Simulation summary

- amorphous-phase InGaZnO4, In atom (bonded to 5 O; 3.46 Å from the defect) at an O vacancy holding one H (charge -1; as H on metal; the missing O was bonded to 1 In, 1 Ga and 1 Zn; nearest metals In at 1.6 Å, Ga at 1.7 Å, Zn at 2.5 Å, Zn at 2.7 Å and Ga at 3.7 Å): LAK on r²SCAN geometries (remark: such values missed their lab check, which had only other elements; a learned potential made the glass; metals trap two of the electrons, and in HSE06 such forms are almost never as stable as charge +1) C_Q (e²qQ/h) of ¹¹⁵In 190 MHz